First-principles data

We ran HSE06 hybrid DFT on a Si dangling bond (backed by three C) near the interface of SiO2 on 4H-SiC(11-20) (0.8 Å into the 4H-SiC from interface 1, total charge 0, reaction: Si-H + HF → Si-F + H2) (remark: one path at one site in one model; an end point may not be fully relaxed; not checked against measurements) and found that its initial state (IS) energy with the noninteracting neutral passivated defect and HF gas molecule as the reference is -0.06 eV, its energy of the transition state with respect to a lone neutral passivated site and a free HF molecule is 2.00 eV, its final-state energy relative to the isolated neutral passivated site and gas-phase HF is 0.55 eV and its reaction energy for infinitely separated reactants and products is -0.99 eV.
When a Ge dangling bond (backed by three Ge) near the interface of HfO2 on Ge(001) (0.7 Å into the Ge from interface 2, the lower (001) face of Ge against HfO2, total charge 0, reaction: Ge-H + HF → Ge-F + H2) is calculated with HSE06 hybrid DFT (remark: one path at one site in one model; an end point may not be fully relaxed; the path dips below its start; not checked against measurements), the initial state (IS) energy with the noninteracting neutral passivated defect and HF gas molecule as the reference is -0.57 eV.